## tetragonal Al₂CaTe₄ (space group P4/nbm, tetragonal), at 600 kelvin
r2SCAN+rVV10 results
frequency at 50% cumulative lattice thermal conductivity: 38 cm⁻¹
frequency at 90% cumulative lattice thermal conductivity: 298 cm⁻¹

## trigonal O₆Sn₂Zr (space group P3̄1m, trigonal), at 300 kelvin
r²SCAN results
frequency at 50% cumulative lattice thermal conductivity: 81 cm⁻¹
frequency at 90% cumulative lattice thermal conductivity: 216 cm⁻¹